Within DFT (r2SCAN), Mg4Sc6HfZr (space group I4/mmm, tetragonal) (biaxially strained by +2% in the (001) plane) is found to have an out-of-plane strain normal to (001) of -2.834 %.
Within PBE0, CdZnPbSe4 (space group I-4) is found to have a computed Eg of 1.69 eV.